Simulation summary

| compound | space group | method | result |
|---|---|---|---|
| rhombohedral Ag<sub>3</sub>As<sub>2</sub>FrK<sub>2</sub> | R-3m, #166 | r2SCAN+rVV10 | heat of formation -0.43 eV/atom |
| rhombohedral O<sub>12</sub>Rb<sub>3</sub>U<sub>4</sub> | R-3m, #166 | r2SCAN+U | E_above_hull 24 meV/atom; crystal density 7.34 g cm⁻³ |
| monoclinic F<sub>2</sub>S<sub>2</sub>Tl<sub>2</sub>U | C2/m, #12 | r2SCAN+rVV10 | b-axis hole mass m<sub>h</sub>,b 0.54 m0; hole effective mass at 5° from the c axis 0.74 m0; hole effective mass at 5 degrees from the direction perpendicular to the bc plane 18 m0 |
| tetragonal IrZnZr<sub>4</sub> | I422, #97 | r²SCAN | heat of formation -0.45 eV/atom |
| tetragonal Ba<sub>4</sub>YZn<sub>5</sub> | P4/mmm, #123 | r²SCAN | cell volume per atom 31.0 Å^3/atom |
| YAgOTe | P4/nmm | r2SCAN shifted to the HSE06 gap | calculated optical absorption onset relative to E<sub>g</sub> 0.13 eV; photon energy at which the direct absorption coefficient reaches 10 μm⁻¹ 2.66 eV; absorption coefficient at 589 nm from direct transitions 0.00 per μm; ideal solar cell efficiency η (thickness L = 0.5 μm, direct absorption) 16.4 % |
| LaZnAl | Pnma | r²SCAN | electric field gradient (EFG) V<sub>zz</sub> at lanthanum nuclei 11.7 ×10²¹ V/m²; La-site field-gradient asymmetry parameter 0.44; magnitude of the La quadrupole coupling constant 58.4 MHz; highest nuclear quadrupole resonance frequency of lanthanum 12.3 MHz; electric field gradient (EFG) V<sub>zz</sub> at zinc nuclei 2.15 ×10²¹ V/m²; Zn-site field-gradient asymmetry parameter 0.49 |
| K2MnTiS4 | Fddd | r2SCAN+SOC | Mn orbital magnetic moment (spin quantization axis along a) 0.000 Bohr magnetons; Ti orbital magnetic moment (spin quantization axis along a) -0.005 Bohr magnetons; Mn orbital moment for magnetization along the b axis 0.002 Bohr magnetons; Ti orbital moment for magnetization along the b axis 0.000 Bohr magnetons |
| SrMg2Al9 | R-3m | r²SCAN | maximum ρλ over the transport axes 12.2 ×10⁻¹⁶ Ω m² |
| cubic FeO<sub>6</sub>Ra<sub>2</sub>Sb | Fm-3m, #225 | HSE06 | calculated band gap E<sub>g</sub> 3.20 eV |
| Ti2TaNi2Al5 | P4/mbm | r²SCAN | cell volume per atom 14.7 Å^3/atom |
| monoclinic Au<sub>4</sub>Sb<sub>2</sub>Sn | C2/c, #15 | HSE06 | calculated band gap E<sub>g</sub> 0.00 eV |
| triclinic C<sub>9</sub>H<sub>8</sub>N<sub>2</sub>O<sub>7</sub>S | P-1, #2 | HSE06 | calculated band gap E<sub>g</sub> 2.82 eV |
| C10H10N2O2S | Cc | HSE06 | calculated E<sub>g</sub>^dir 4.31 eV; calculated E<sub>g</sub>^SOC 4.31 eV |
| trigonal AgCl<sub>6</sub>RbSb | P312, #149 | HSE06 | calculated band gap E<sub>g</sub> 0.95 eV |
| orthorhombic F<sub>4</sub>Ir | Fdd2, #43 | r²SCAN | elastic constant C<sub>44</sub> 19.6 GPa; elastic constant C<sub>55</sub> 10.9 GPa; elastic constant C<sub>66</sub> 42.7 GPa |